Simulation summary

## sphalerite ZnSe, Ge incorporated on the Zn sublattice, defects of charge +2 at 1 × 10²⁰ cm⁻³, no scattering by free electrons or holes
r2SCAN + T-matrix and Boltzmann transport results
remark: this method missed its lab check on dopants that give free carriers; the defect's scattering is probably a little low; the change in the bonds probably reaches beyond the atoms calculated
⟨τ_ph-def⁻¹⟩ at 0.5 THz: 0.019 ns⁻¹
⟨τ_ph-def⁻¹⟩ at 1 THz: 0.34 ns⁻¹
⟨τ_ph-def⁻¹⟩ at 1.5 THz: 5.7 ns⁻¹
⟨τ_ph-def⁻¹⟩ at 2 THz: 58 ns⁻¹
⟨τ_ph-def⁻¹⟩ at 3 THz: 37 ns⁻¹

## H12Si108 model of a-Si:H with 10% H, reaction Si-H + CH3OH → Si-OCH3 + H2 of one molecule with one Si-H bond, one 1.5 Å site chosen for a low transition-state energy, attacked Si having nearest neighbours H (1.50 Å) and Si (2.32, 2.36, 2.37 Å), leaving H having 1 Si
rev-vdW-DF2 on r2SCAN+rVV10 geometries results
remark: barely checked against measurements; a learned potential made the glass; other bonds change too; probably about 0.2 eV too low, to judge by coupled cluster on molecules; includes the molecule's move from another atom, where it may react more easily
barrier height from the molecule's lowest-energy configuration adjacent to the bond: 1.46 eV

## bare TiN(100) modified by 2:1 O-for-N replacement (8.4/nm²), recoil ejection of Ti from the surface, Ti sitting 0.61 Å below the top atom, 4-fold coordinated to substrate O, one run after a 15.6 eV kick straight out along the normal, lateral cell area 0.71 nm², 0 K
r2SCAN molecular dynamics results
normal component of the Ti kinetic energy after 64.12 fs: 2.83 eV
normal component of the Ti kinetic energy after 80.74 fs: 2.02 eV
normal component of the Ti kinetic energy after 97.58 fs: 1.62 eV
normal component of the Ti kinetic energy after 120.04 fs: 1.24 eV
normal component of the Ti kinetic energy after 142.49 fs: 1.04 eV
normal component of the Ti kinetic energy after 167.75 fs: 0.89 eV

## cubic GaAl3P4 (P-43m), Li incorporated on the Al sublattice, ordered phase of the alloy
DD-RSH-CAM results
ZPL of the conduction-band-to-defect transition (initial charge state -1): 1.57 eV
Franck–Condon shift for electron capture at charge -1: 0.41 eV
mean energy of the phonons coupled to electron capture by a center of charge -1: 37 meV
lower-bound Huang-Rhys factor for capture of an electron by the defect with charge -1: 11.1
classical activation energy for non-radiative electron capture by a centre of charge -1: 0.82 eV
photoluminescence peak energy for radiative recombination of a conduction-band electron with the defect in charge state -1: 1.16 eV

## anatase TiO2 (I41/amd), interstitial Ar, in the lowest form on its migration path
r2SCAN meta-GGA results
remark: a rival form or path lies close; not checked against measurements
V_rel (q = 0): 10.8 Å^3

## Ru(0001) with 1 ML of H in fcc sites, Si atom (bonded to H and 2 Cl, and to 3 Ru of the surface) of intact adsorbed SiCl2, coverage = 0.99/nm2
RPBE ΔSCF on r2SCAN+rVV10 geometries results
remark: not checked against measurements; a bond of the surface opens
shift in Si 2p3/2 core ionisation energy (binding energy plus adsorbate-free surface work function) relative to silicon attached to 2 Cl in SiCl2 gas: -3.35 eV

## bare NiAl(110), ordered monolayer of the phosphonic acid C4H11O3P (R-PO(OH)2 → RPO3* + H2, R = butyl)
BEEF-vdW on rev-vdW-DF2 geometries results
remark: not checked against measurements; a small difference, which magnifies errors; at one density or more, the molecules pull a cation off the surface, and may etch it
incremental reaction energy per added molecule (3.46 → 4.33 nm⁻², negative if exothermic): 0.9 eV

## AlN(0001), with OH on three in four of the top Al atoms and H2O on the rest, C atom (in C2H3O2; bonded to 3 H and C) of reacted acetic acid (split into C2H3O2 (on Al) and H (on O)), coverage 1.00 per nm²
r2SCAN+rVV10 results
remark: the slab has an unscreened polarization field; the surface is metastable, as it has a lower form; other products may be lower
interatomic distance between bonded C and H atoms: 1.09 angstrom
bonded C–C distance: 1.49 angstrom
height z (z = 0 at the top heavy atom of the adsorbate-free surface): 2.2 angstrom

## amorphous indium gallium zinc oxide with an atomic ratio of In:Ga:Zn = 5:1:6, In atom (bonded to 4 O and 1 H; to 5 O without the defect; 1.83 Å from the defect) at an O vacancy holding one H (charge -1; as H on metal; the missing O was bonded to 2 In and 2 Zn; nearest metals Zn at 1.8 Å, In at 1.9 Å, In at 1.9 Å, Zn at 2.5 Å and Zn at 3.1 Å)
HSE06 on r2SCAN geometries results
remark: such values missed their lab check, which had only other elements; a learned potential made the glass; the structure isn't a minimum in HSE06; metals trap two of the electrons, and in HSE06 such forms are almost never as stable as charge +1
indium-115 quadrupolar coupling C_Q: -263 MHz

## bare InAs(111)B surface in its (2×2) phase, reaction Zn(CH3)2(g) → ZnCH3* + CH3* (dissociative adsorption) at two atoms of one trimer (bare As and bare As), 1.92 nm² surface cell
HSE06-D3(BJ)//r2SCAN+rVV10 results
remark: not checked against measurements
adsorption energy before reaction (negative if bound): -0.66 eV

## Pt/Ag(2 ML)/Pt(111) with the overlayer pseudomorphic, single adatom
r2SCAN+rVV10 results
remark: not checked against measurements; the program warned about an electronic state; the slab's magnetism may be an artefact; the added element's arrangement is assumed
ΔE_hop, easy direction: 0.055 eV

## otherwise H-passivated (110) surface of Si, loss peak (mostly the Si-H stretch of SiH bonded to Ge and two Si) in the infrared difference spectrum (after less before, reacting groups only, field normal to the surface, 20 cm-1 line width) of the step GeH4(g) → GeH3* + H* (at two bonded surface atoms (bare Ge and bare Ge)), cell area 1.3 nm²
r2SCAN+rVV10 results
remark: not checked against measurements; the product may have lower forms
decrease in IR intensity per cell (single-line equivalent, matched by peak height): 4.6 km/mol

## gaseous Ge(OH)(iPr-amd), name: (N,N'-diisopropylacetamidinato)(hydroxo)germanium
ωB97X-D3(BJ) results
vibrational zero-point energy: 7.063 eV

## Mg- and Nb-codoped o-HfO2 (Pca2₁), Mg at 3.12% and Nb at 6.25% of the cation sublattice, zero external stress, one special quasi-random Hf29Nb2MgO64 cell, domain-wall-free switching with interchange of the spacer and polar layers
r2SCAN+rVV10 results
remark: this method missed its lab check; another path to the same state is lower; real films switch at far lower fields
forward-switching intrinsic E_c, from the steepest gradient of the energy–polarization path: 14.7 MV/cm
intrinsic E_c from the steepest slope of the path (backward): 14.2 MV/cm

## the reaction Ni(CH2CHCH2)2* → Ni(CH2CHCH2)(CH2CHCH)* + H* on Al-terminated Ni2Al3(10-11)
r2SCAN+rVV10//rev-vdW-DF2 results
remark: this method puts whole depositions too far uphill
reaction energy with each species adsorbed separately: -0.81 eV

## amorphous ternary oxide containing indium and zinc in a mole ratio of 2 to 1, O atom (of a hydroxyl; neighbours In at 2.17 Å (which has 6 O), In at 2.20 Å (6 O); H at 0.972 Å; 0.97 Å from the defect) at interstitial H (charge -1; as a hydroxyl; nearest metals In at 2.4 Å, In at 2.6 Å, Zn at 2.7 Å, Zn at 2.7 Å and In at 2.8 Å)
LAK on r2SCAN geometries results
remark: such values missed their lab check; a learned potential made the glass; it may ionize in a larger cell; metals trap two of the electrons, and in HSE06 such forms are almost never as stable as charge +1
nuclear quadrupole coupling constant C_Q of ¹⁷O: -5.91 MHz
η (EFG): 0.47

## amorphous indium gallium zinc oxide with an atomic ratio of In:Ga:Zn = 2:1:1, metal with a share of the trapped electrons at an O vacancy (charge 0)
LAK on r2SCAN geometries results
remark: such values missed their lab check, which had only other elements; a learned potential made the glass; some sites may ionize in a larger cell; some sites include a lasting rearrangement of the glass
¹¹⁵In NMR quadrupolar coupling magnitude abs(C_Q), averaged over 35 In sites: 243 MHz
minimum magnitude of the ¹¹⁵In quadrupolar coupling constant C_Q over 35 In sites: 124 MHz
magnitude of the ¹¹⁵In NQCC C_Q, highest of 35 In-occupied sites: 412 MHz
1σ spread in the magnitude of C_Q(¹¹⁵In) across 35 In sites: 79 MHz
mean absolute ¹¹⁵In NQCC (C_Q) for the 20 sites with 4 O in the first coordination shell: 244 MHz

## α-Al2O3, Y incorporated on the Al sublattice paired with Ga incorporated on the Al sublattice, charge 0, atom: O with 2 Al at 1.83 to 1.85 Å, 1 Ga at 2.04 Å and 1 Y at 2.28 Å, 2.0 Å from the defect
r2SCAN meta-GGA results
ground-state partial charge on oxygen from Bader analysis: -1.56 e
defect-induced change in the Bader charge on oxygen: 0.12 e

## tetragonal ZrSiO4 (I4_1/amd), P incorporated on the Si sublattice paired with F incorporated on the O sublattice, charge -1, spin 1/2, about C1 symmetry, nucleus: P with 3 O at 1.62 to 1.65 Å, part of the defect, 3.06 Å from the atom with the most spin
PBEsol on HSE06 geometries results
remark: this charge is never the stable one
integrated spin magnetization in the atom's Voronoi volume: 0.047 electrons

## amorphous ternary oxide containing gallium and zinc in a mole ratio of 5 to 1, Ga atom (neighbours O at 1.82, 1.83, 1.88 and 1.96 Å; nearest metal Zn at 2.86 Å; 4.6 Å from the defect) at an O vacancy (charge +1; the missing O was bonded to 3 Ga; nearest metals Ga at 1.5 Å, Ga at 1.7 Å, Ga at 3.0 Å, Ga at 3.2 Å and Ga at 3.6 Å)
r2SCAN meta-GGA results
remark: not checked against measurements; a learned potential made the glass; this method's Ga and In couplings were 30 to 70% too small in two measured radicals; the isotropic part lacks core polarization; this form is never the stable one in HSE06
isotropic ⁶⁹Ga hyperfine interaction A_iso: 31.8 MHz
⁶⁹Ga principal HFCC (smallest in magnitude): 28.3 MHz
⁶⁹Ga hyperfine coupling A_yy (intermediate-magnitude principal value): 29.2 MHz
largest-magnitude ⁶⁹Ga A-tensor principal component: 37.9 MHz

## α-quartz SiO2(10-10) with 7.6 vicinal silanols per nm², after adsorbing 4.6 HF per nm², 1.31 nm² surface cell
r2SCAN+rVV10 results
⟨q_Bader⟩, added H, CN_O = 1: 0.64 e
mean length of the H-O bonds formed by added H with O coordination number 1: 0.997 angstrom

## MnCl2 (10-14), reaction Mn(NMe3)* + 2 Cl* → Mn vacancy + MnCl2(NMe3)(g) at a top Mn atom (originally bonded to 5 Cl), 1.58 nm² surface cell
RPBE//r2SCAN+rVV10 results
remark: not checked against measurements
etch product desorption energy: 0.67 eV

## unsaturated Ga bond with As_2O back-bonds near the interface of Al2O3 on cation-terminated In0.5Ga0.5As(001), 0.5 Å into the In0.5Ga0.5As from interface 1, the upper cation-terminated (001) face of In0.5Ga0.5As against Al2O3, total charge 0, reaction: Ga• + HF → Ga-F + H
HSE06 hybrid DFT results
remark: one path at one site in one model; the released atom ends up bonded, not free; an end point may not be fully relaxed; the path dips below its start; the reactants have a lower arrangement; not checked against measurements
E_IS − E(DB⁰) − E(HF, gas): -0.27 eV

## AlN (wurtzite), B content 8.33% and La content 8.33% of cation sites, cell relaxed to zero stress, single Al40B4La4N48 SQS, all units switched together via the layered hexagonal phase
DFT-LDA results
remark: not checked against measurements
polarisation switching barrier: 263.3 meV per formula unit
energy difference between the reversed and initial states at fixed dopant positions: -6.4 meV per formula unit
ferroelectric polarization P_s along c, half of the total reversal 2P_s: 129.9 μC/cm2